First-principles data

Q: What does r2SCAN+rVV10 give for a film of F-43m AlSb(110) on I4_1/amd ZrSiO4(100)?
A: The separation work is 1.08 J m-2, the minimum atom–atom distance between film and substrate is 1.83 Å and the interface dipole Δ is 0.67 eV.

Q: What does r2SCAN+rVV10 give for Ru(0001) on a TiO2(110) (brookite type) substrate (remark: this method failed a lab check: a work of adhesion's change between two substrates)?
A: The ideal work of separation (W_sep) is 1.46 J m-2, the work of adhesion (capped at twice the metal surface energy) is 1.46 J m-2 and the contact angle (CA) is 123 °.

Task: estimate the r2SCAN+rVV10 result for a film of P6_3/mmc Nb2AlC(0001) on P4/nmm SnO(001) (remark: this method failed a lab check: work of separation).
Answer: separation work 1.87 J m-2

Q: What does r2SCAN+rVV10 give for a film of Pm-3m TbHg(110) on F-43m AlP(110) (remark: this method failed a lab check: work of separation)?
A: The separation work is 2.01 J m-2.

Q: What does r2SCAN+rVV10 give for a film of P3_121 Te(10-10) on P-4m2 AlInP2(001) [zincblende (100)]?
A: The separation work is 0.81 J m-2, the minimum atom–atom distance between film and substrate is 2.51 Å and the interface dipole Δ is 0.64 eV.

Task: estimate the r2SCAN+rVV10 result for a film of Pm-3m LuMg(100) on P6_3mc InN(10-10) (remark: this method failed a lab check: work of separation).
Answer: separation work 3.20 J m-2

Q: What does r2SCAN+rVV10 give for a film of P-31m CaSb2O6(10-12) on I-42d ZnGeP2(100)?
A: The separation work is 1.43 J m-2, the minimum atom–atom distance between film and substrate is 1.64 Å and the interface dipole Δ is 0.01 eV.

Q: What does r2SCAN+rVV10 give for a film of Fm-3m CaO(100) on I-42d CdGeAs2(110)?
A: The separation work is 0.45 J m-2, the minimum atom–atom distance between film and substrate is 1.90 Å and the interface dipole Δ is -1.57 eV.